First-principles data

Compound	Symmetry	Functional	B0 [GPa]
orthorhombic Al3NiLuLa2Ge2	Amm2	PET-OMat-S (machine-learned potential)	75
monoclinic Co4Fe5Ge	C2/m	PET-OMat-S (machine-learned potential)	178
monoclinic Pt2Pd4Fe2V	C2/m	MACE-MPA-0 (machine-learned potential)	183
Ga2AlPAs2	Imm2	PET-OMat-S (machine-learned potential)	67
hexagonal Pt3Cr	P63/mmc	GGA-PBEsol	263
orthorhombic Ag5Cu3Ti	Imm2	PET-OMat-S (machine-learned potential)	107
rhombohedral SnPd5	R32	r²SCAN	173
monoclinic AlW4Mo	C2/m	r²SCAN	261
monoclinic InPt2Ca2	C2/c	PET-OMAD-S (machine-learned potential)	75
tetragonal BiGa2Sr5	I4/mcm	HSE	25
hexagonal Ga2Pt3Sr	P6/mmm	GGA-PBEsol	145
hexagonal Al3ZnTi2	P63/mmc	PET-OMAD-S (machine-learned potential)	112
trigonal TiW2SiC4	P3m1	PET-MAD-S 1.6 (machine-learned potential)	204
monoclinic SnVS4	P21/c	GGA-PBEsol	59
tetragonal Zn4RhZr5	P4/mmm	GGA-PBEsol	128
orthorhombic PtBaTe	Cmcm	GGA-PBEsol	65
hexagonal AuCaAs	P-6m2	MACE-MPA-0 (machine-learned potential)	56
orthorhombic Zn4SSe2Te	Amm2	GGA-PBEsol	63
monoclinic Rb2TeBr2Cl2I2	C2/m	LDA	25
monoclinic Ni6PtPd3	Pm	EAM (force field)	170
Ba2MgSeO6	Fm-3m	SevenNet-l3i5 (machine-learned potential)	119
triclinic Hg2Ag3CuSi2S8	P1	PET-OMat-S (machine-learned potential)	57
monoclinic BiSb3S6	P21/m	GGA-PBEsol	36
tetragonal Cu2Ca3SrSb2	P-4m2	SevenNet-l3i5+D3(BJ) (machine-learned potential)	47